Computed values

- NiPt [R-3m], (10-10) surface, 5.5 Å film: DFT (PBE) density of states within about 0.2 eV of the Fermi energy 1.607 states/eV per atom, electron spin polarization in an energy window around E_F -61.23 %, largest on-site spin moment 0.913 μB